Crystal & Symmetry & System & Functional & Remark & Result \\
\hline
TiNbSb & P4/nmm & - & AM05 & doubtful: it includes the strain energy of another functional's geometry & formation energy from the elements -0.37 eV per atom \\
titanium gallium carbide Ti₃GaC & Pm3̄m, #221 & (001)-plane biaxial strain: +3% & DFT-HSE06 & - & V/N 14.7 Å³/atom \\
Pu-Zn compound PuZn₂ & Fd3̄m, #227 & - & LDA (VWN) & - & density of states within about 0.2 eV of the Fermi energy 1.868 states/eV per atom; near-E_F spin polarization 73.05 %; maximum local spin moment 4.903 μ_B \\
lutetium indium silicide Lu₂InSi₂ & Immm, #71 & - & DFT-PBEsol & without LO-TO splitting & highest optical phonon frequency at Γ 438 cm⁻¹ \\
CaGeCl₄ & C2/m, #12 & at the lattice parameters of CaSnCl₄ & rSCAN & - & direction-averaged hole mass m_h (harmonic mean) 1.345 m_0 \\
Nb2RuIrO8 & Imm2 & +1.5% biaxial strain in the (001) plane, other dimensions held & DFT-PBEsol & - & density of states within about 0.4 eV of the Fermi energy 0.315 states/eV per atom; near-E_F spin polarization -21.91 %; maximum local spin moment 0.558 μ_B; strain energy per atom 8.344 meV/atom; half-trace of the in-plane stress tensor (compression negative) 8.260 GPa \\
ordered Mg₀.₅Cd₀.₅S₀.₅Te₀.₅ & Amm2, #38 & - & DFT-PBEsol & - & density of states within about 0.2 eV of the Fermi energy 0.148 states/eV per atom \\
Sr2NiAuAl4 & Amm2 & -3% biaxial strain in the (001) plane, other dimensions held & DFT-PBEsol & doubtful & strain energy per atom 22.32 meV/atom \\
Ti2CoZn & P4/mmm & - & r2SCAN+rVV10 & - & V/N 13.9 Å³/atom \\
CsAsCl6 & R-3m & - & DFT-PBEsol & - & lowest ω_opt(Γ) (< 0 if imaginary) -30.52 cm⁻¹ \\
titanium platinum sulfide TiPt₂S₆ & R3̄, #148 & at a pressure of 3 GPa & r2SCAN+D3(BJ) & - & direction-averaged hole mass m_h (harmonic mean) 0.650 m_0 \\
Lu-Ni compound LuNi₂ & Fd3̄m, #227 & at the lattice parameters of ScNi₂ & DFT-HSE06 & - & density of states within about 0.2 eV of the Fermi energy 0.346 states/eV per atom; near-E_F spin polarization -19.13 %; maximum local spin moment 0.097 μ_B \\